{"compound": "gaseous Ir(SiH3)(CO)", "system": "name: carbonyl(silyl)iridium", "method": "G0W0@ωB97X-D3(BJ)//ωB97X-D3(BJ)", "remark": "not checked against measurements", "vertical ionization energy from occupied level 7 (counted from the HOMO, degenerate levels as one) [eV]": 12.6, "vertical ionization energy from occupied level 8 (counted from the HOMO, degenerate levels as one) [eV]": 15.5, "vertical ionization energy from occupied level 9 (counted from the HOMO, degenerate levels as one) [eV]": 16.2, "vertical ionization energy from occupied level 10 (counted from the HOMO, degenerate levels as one) [eV]": 17.7, "vertical ionization energy from occupied level 11 (counted from the HOMO, degenerate levels as one) [eV]": 19.1, "vertical ionization energy from occupied level 12 (counted from the HOMO, degenerate levels as one) [eV]": 34.2}
{"compound": "Ge–Ge bond rupture on OH⁻ attack in aqueous medium (germanium represented by the cluster GeH₂(GeH₃)–GeH₃)", "system": "no extra explicit H2O, [etchant] = 1 M, associative mechanism", "method": "ωB97M-V/SMD//B3LYP-D4", "remark": "this method missed its lab check; with so few waters the barrier may be far off; ωB97M-V's barriers for Ge and SiGe are far above those from measured etch rates", "gas-phase electronic contribution to the activation free energy at 25 °C [kJ/mol]": -125.4, "ΔΔG‡_solv (continuum model, 25 °C) [kJ/mol]": 179.2, "zero-point energy contribution to the Gibbs free energy of activation at 25 °C [kJ/mol]": -8.4, "thermal enthalpy part of the Gibbs energy barrier at 25 °C [kJ/mol]": -1.2, "entropic contribution (−TΔS‡) to the Gibbs free energy of activation at 25 °C [kJ/mol]": 28.2}
{"compound": "F-terminated α-cristobalite SiO₂(101) (4.9 F/nm²)", "system": "Cl atom (bonded to Ta; Cl-Ta 2.23 Å) of intact adsorbed TaCl5, adsorbed at an areal density of 0.61/nm²", "method": "HSE06 ΔSCF on r2SCAN+rVV10 geometries", "remark": "its lab check passed, but had no case like this", "Cl 2p3/2 core-level binding energy (CLBE, from the surface's pre-adsorption vacuum level, aligned to one measured peak) [eV]": 206.14}
{"compound": "O interstitial near the interfaces of a Hf₀.₅Zr₀.₅O₂/SiO₂/Si(001) gate stack", "system": "1.9 Å into the amorphous Hf0.5Zr0.5O2 from interface 3, the second interface of SiO2 with Hf0.5Zr0.5O2, bonded to 1 Hf + 1 O + 1 Zr at charge 0, bonded to 1 Hf + 1 Zr at charge -2", "method": "HSE06", "remark": "one site in one model; the defect moves or rebonds away from this site; its depth differs with its charge", "net magnetic moment (spin only) in charge state -2 [μB]": 0.00, "nearest-neighbor distance of the O atom, to Hf, charge state -2 [Å]": 1.955, "IAO charge of the O atom, charge state -2 [e]": -0.72}
{"compound": "a-InGaZnO (In:Ga:Zn = 4:2:3)", "system": "In atom (with a share of the trapped electrons; neighbours O at 2.16, 2.19, 2.24 and 2.24 Å; nearest metal In at 3.16 Å; 1.96 Å from the defect) at an O vacancy holding one H (charge -1; as H on metal; the missing O was bonded to 3 In and 1 Zn; nearest metals In at 2.0 Å, In at 2.0 Å, Zn at 2.3 Å, In at 2.7 Å and Zn at 3.2 Å)", "method": "LAK on r2SCAN geometries", "remark": "such values missed their lab check, which had only other elements; a learned potential made the glass; it may ionize in a larger cell; metals trap two of the electrons, and in HSE06 such forms are almost never as stable as charge +1", "¹¹⁵In quadrupolar coupling constant C_Q [MHz]": 284, "EFG tensor asymmetry": 0.18}
{"compound": "zinc-blende GaAs", "space_group": "F-43m", "system": "Be on Ga's site next to Te on As's site, in its lowest form at each charge", "method": "r2SCAN", "P_min (q = 0), lowest principal value of the elastic dipole tensor Pij (P > 0 for expansion) [eV]": -0.2, "intermediate eigenvalue of the elastic dipole tensor in charge state 0 (positive for lattice expansion) [eV]": -0.2, "highest principal component of the elastic dipole tensor, P_max (charge state 0, positive for expansion of the host) [eV]": 0.1}
{"compound": "NH₂O⁻-induced rupture of the Si–C bond of SiF₃-CH₂SiH₃ (a molecular model of SiC or SiCO) in aqueous media", "system": "3 additional explicit water molecules, 1 M etchant, associative mechanism", "method": "ωB97M-V/C-PCM//B3LYP-D4", "remark": "this method missed its lab check; no saddle was found, so a constrained structure stands in for it", "Gibbs energy change at 25 °C on going from the separated reactants to transition state 1 (Si-O formation accompanied by 2 H transfers) [kJ/mol]": 40.7}
{"compound": "bare hexagonal La2O3(0001)", "system": "surface O atom (bonded to O and 4 La; 2.1 Å below the adsorbate-free surface's top heavy atom) beside reacted SF6 (split into F4S (on La) and 2 × F (on La)), coverage 0.83 per nm²", "method": "r2SCAN+rVV10", "remark": "other products may be lower", "O-O bond distance [Å]": 1.48, "shortest O–La bond length [Å]": 2.64, "maximum O–La bond length [Å]": 2.87}